First-principles data

Calculations on the point defect Au_Sn in SnGaF5 in No. 15 (1 in every 4 substituted) with DFT (r2SCAN) yield a net spin magnetization integrated over the cell of 1 μB and a maximum site-projected spin moment of 0.586 μB.

Calculations on NiPS in No. 29 with HSE12s yield a calculated bandgap energy of 0.00 eV.

Calculations on the TiMo3 (110) surface in No. 225 (slab thickness = 4.4 Å) with SCAN+rVV10 (remark: doubtful: it includes the strain energy of another functional's geometry) yield a surface formation energy of 2.94 J/m^2.

With hybrid DFT (HSE06), we obtain for Pt3Ag4 in No. 146 a density of states within about 0.4 eV of the Fermi energy of 0.411 states/eV per atom.

Calculations on the neutral point defect V_Ge (site 1 of 2) in Ge2HfTiO6 in No. 160 (supercell size: 40 atoms, reference: pure elements) with DFT (r2SCAN) yield an E_form of 2.64 eV.

With hybrid DFT (HSE06), we obtain for Sc8Se7N in No. 139 (distant dopant pair) a density of states within about 0.4 eV of the Fermi energy of 0.415 states/eV per atom.

Calculations on a sheet of UO2F2 with BEEF-vdW yield a calculated maximum gap around the Fermi energy of 2.327 eV and a calculated highest occupied to lowest unoccupied eigenvalue gap of 2.327 eV.

With DFT (r2SCAN), we obtain for Cr2Pd2C in No. 166 a mean atomic volume of 11.7 Å3/atom.

Calculations on the Ti2TaNbO8 (010) surface in No. 71 (slab thickness = 9.9 Å) with hybrid DFT (HSE06) (remark: doubtful: it includes the strain energy of another functional's geometry) yield a surface formation energy of 0.87 J/m^2.

Calculations on the Ba3AuAg3 (100) surface in No. 12 (slab thickness = 11.2 Å) with hybrid DFT (HSE06) yield a work function Φ of 2.39 eV.

Calculations on the Sn2AsTe (11-20) surface in No. 160 (slab thickness = 8.2 Å) with SCAN+rVV10 yield a work function Φ of 4.35 eV.

With hybrid DFT (HSE06), we obtain for the point defect Pb_In (next to 1 As and 3 Sb) in In3Ga2AsSb4 in No. 1 (1 in every 9 substituted) a calculated highest occupied to lowest unoccupied eigenvalue gap of 0.000 eV.